{"formula": "Ti₆MnGa₂", "sg": "P6̄2m, no. 189", "xc": "r2SCAN", "formation enthalpy [eV atom⁻¹]": -0.3}
{"formula": "CsPbInCl₆", "sg": "P312, no. 149", "xc": "r2SCAN+rVV10", "formation enthalpy [eV atom⁻¹]": -1.6}
{"formula": "Y₃Co₄Al₁₂", "sg": "P6₃/mmc, no. 194", "xc": "r2SCAN", "formation enthalpy [eV atom⁻¹]": -0.5}
{"formula": "Li4PmHo3Te8", "sg": "R-3m", "xc": "r2SCAN+rVV10", "formation enthalpy [eV atom⁻¹]": -1.5}
{"formula": "ZrCoIr", "sg": "Imma, no. 74", "xc": "r2SCAN", "formation enthalpy [eV atom⁻¹]": -0.6}
{"formula": "La₄SeS₃", "sg": "Cmmm, no. 65", "xc": "r2SCAN+rVV10", "formation enthalpy [eV atom⁻¹]": -2.4}
{"formula": "RbLiHgSe₂", "sg": "I4̄m2, no. 119", "xc": "r2SCAN+rVV10", "formation enthalpy [eV atom⁻¹]": -1.0}
{"formula": "PdPt₂AgB", "sg": "P4/mmm, no. 123", "xc": "r2SCAN", "formation enthalpy [eV atom⁻¹]": -0.2}
{"formula": "SrCoP", "sg": "P2₁3, no. 198", "xc": "r2SCAN", "formation enthalpy [eV atom⁻¹]": -0.7}
{"formula": "HfZn16", "sg": "Cmcm", "xc": "r2SCAN", "formation enthalpy [eV atom⁻¹]": -0.1}
{"formula": "Y3UN4", "sg": "I4/mmm", "xc": "r2SCAN", "formation enthalpy [eV atom⁻¹]": -1.9}
{"formula": "Ru₂MoGe", "sg": "P4/mmm, no. 123", "xc": "r2SCAN", "formation enthalpy [eV atom⁻¹]": -0.1}
{"formula": "K₆YbI₈", "sg": "Fm3̄m, no. 225", "xc": "r2SCAN+rVV10", "formation enthalpy [eV atom⁻¹]": -1.7}
{"formula": "K2NaLaF6", "sg": "P21/c", "xc": "r2SCAN", "formation enthalpy [eV atom⁻¹]": -3.5}
{"formula": "HgS2O7", "sg": "P21/c", "xc": "r2SCAN", "formation enthalpy [eV atom⁻¹]": -1.2}
{"formula": "Ca₂NiAg", "sg": "Amm2, no. 38", "xc": "r2SCAN", "formation enthalpy [eV atom⁻¹]": -0.1}